Simulation summary

At the PET-OMat-S (machine-learned potential) level, a (1 1 0) slab of roquesite (CuInS₂) (7.9 Å thin film) shows a surface energy per unit area of 0.40 J/m^2.
At the DFT (r2SCAN) level, an ordered Ta₀.₅Nb₀.₅(0 1 0) slab (Cmmm) (4.6 Å thin film) shows a surface energy per unit area of 2.42 J/m^2.
At the DFT (PBEsol) level, the (001) surface of SrLaI4 (C2/c) (12.4 Å film) (remark: doubtful: it includes the strain energy of another functional's geometry) shows a surface energy per unit area of 0.36 J/m^2.
At the DFT (PBE) level, the (010) surface of In2AuSb3 (Imm2) (7.0 Å film) (remark: doubtful: it includes the strain energy of another functional's geometry) shows a surface energy per unit area of 0.42 J/m^2.